Computed values

HISS gives an O vacancy plus H close to the interface between monoclinic-phase HfO$_2$(001) and amorphous SiO$_2$ (0.7 Å into the monoclinic HfO2 from interface 1) (remark: one site in one model; a metastable level in HSE06; includes a wider rearrangement of the stack; its rebonding leaves an atom further out short of a bond; the same calculation in HSE06 missed its lab check) a +1/0 transition energy with respect to the valence-band top of monoclinic HfO$_2$ of 5.66 eV and a 0/-1 transition energy with respect to the valence-band top of monoclinic HfO$_2$ of 5.34 eV.